| compound | symmetry | functional | remark | result |
|---|---|---|---|---|
| PdCu5Zn2 | Pbam | r²SCAN | - | absolute value of the nuclear quadrupole coupling constant of zinc 4.38 MHz; highest nuclear quadrupole resonance frequency of zinc 1.31 MHz |
| ThTc$_4$Ge$_2$ | Cmmm, orthorhombic | r²SCAN | - | DOS at the Fermi level 0.52 per eV per atom |
| Ag$_4$InAl$_2$ | P3m1, trigonal | r²SCAN | - | imaginary part of the dielectric constant due to interband transitions at 0.5 eV 149; imaginary part of the dielectric constant due to interband transitions at 0.75 eV 67; imaginary part of the dielectric constant due to interband transitions at 1 eV 51; imaginary part of the dielectric constant due to interband transitions at 1.25 eV 36; imaginary part of the dielectric constant due to interband transitions at 1.5 eV 28; imaginary part of the dielectric constant due to interband transitions at 2 eV 25 |
| V$_4$CAs$_2$N | P$\bar{3}$m1, trigonal | r²SCAN | - | net magnetic moment μ 0.00 μB per atom |
| PbCr$_3$(BO$_3$)$_4$ | R32, rhombohedral | HSE | - | calculated E$_g$^dir 0.75 eV |
| CsNaAg2Cl4 | I222 | r2SCAN+rVV10 | - | conduction-band effective mass 0.63 m_0 |
| C10H9ClN2O | P-1 | r2SCAN+rVV10 shifted to the HSE06 gap | - | E$_{onset}$ (direct absorption, α = 1/μm) 4.16 eV; calculated absorption onset energy minus bandgap 0.16 eV; E$_{onset}$ (direct absorption, α = 10/μm) 4.22 eV; coefficient of direct absorption for 589 nm light 0.00 per μm; ideal solar cell efficiency for a 0.5 μm thick absorber with direct absorption only 0.0 % |
| Li$_2$Ce$_2$O$_2$TeSe | P4mm, tetragonal | r²SCAN | - | energy above the convex hull 11 meV atom⁻¹; E$_{coh}$ 5.23 eV/atom; ρ$_{calc}$ 5.57 g/cm3; formation energy per atom including spin-orbit coupling -2.529 eV/atom |
| Rb$_3$Nb$_6$SBr$_{17}$ | C2/c, monoclinic | r2SCAN+rVV10 | - | energy separation between the two highest valence bands 0.02 eV |
| Y4AuInO | Cmcm | r²SCAN | - | DOS(E$_F$) (with SOC) 0.31 per eV per atom |
| Y$_3$Mg$_3$RhIr$_2$ | P$\bar{6}$2m, hexagonal | r²SCAN | - | plasma frequency 3.28 eV; v$_F$,rms 4.26 ×10⁵ m/s; product of resistivity and mean free path 21.1 ×10⁻¹⁶ Ω m²; ω$_p$,min 3.23 eV; largest principal plasma frequency 3.37 eV; resistivity × MFP along the best axis 20.5 ×10⁻¹⁶ Ω m² |
| Cs$_2$NiPuO$_6$ | C2/m, monoclinic | HSE | - | calculated band-gap energy 2.01 eV |
| Cu2ZrIn | Fm-3m | r²SCAN | metallic, and in good metals electrons carry most of the heat | Wiedemann–Franz electronic thermal conductivity at 300 K 48 W m-1 K-1; Pugh's ratio B/G 2.32; longitudinal elastic wave velocity (v$_l$) 4.92 km s⁻¹; sound velocity v$_T$ (shear mode) 2.57 km s⁻¹; Debye velocity 2.88 km s⁻¹; Debye temperature T$_D$ 338 K; lower limit of lattice thermal conductivity 0.87 W m-1 K-1 |
| Ni$_6$RhZn | P4/mmm, tetragonal | r²SCAN | - | electric field gradient V$_{zz}$ at Rh -0.56 ×10²¹ V/m²; Rh quadrupolar asymmetry parameter η$_Q$ 0.00; electric field gradient V$_{zz}$ at Zn 0.24 ×10²¹ V/m²; Zn quadrupolar asymmetry parameter η$_Q$ 0.00; absolute value of the nuclear quadrupole coupling constant of zinc 0.706 MHz; highest nuclear quadrupole resonance frequency of zinc 0.212 MHz |
| YCoZn$_2$ | Cmcm, orthorhombic | r²SCAN | - | average QTAIM atomic volume of Y 15.9 Å^3; average QTAIM atomic volume of Co 16.4 Å^3; average QTAIM atomic volume of Zn 18.1 Å^3 |
| Na3TlPa2Te6 | C2/m | r2SCAN+rVV10 | - | net magnetic moment μ 0.00 μB per atom |